Computed values

crystal  system  method  remark  net areal density of Mo atoms added per cycle at 400 °C [atoms/nm²]  net areal density of Si atoms added per cycle at 400 °C [atoms/nm²]
thermal MoSi2 ALD on Si-terminated hexagonal MoSi2(10-11) using a MoBr4/Si3H8 pulse sequence  doses: 10 Pa for 2 s then 100 Pa for 10 s, with 5 s purges  a mean-field microkinetic model on r²SCAN+rVV10//rev-vdW-DF2 (worse than guessing on published processes)  this model missed its lab check; growth from the precursor alone may be false; some by-products' volatility is assumed; saturation is unsure, as dense layers rebuild the surface; self-limited growth; the amount may depend on the film's assumed reach; the outcome rests on a by-product's vapour pressure, which is very unsure  6.0  12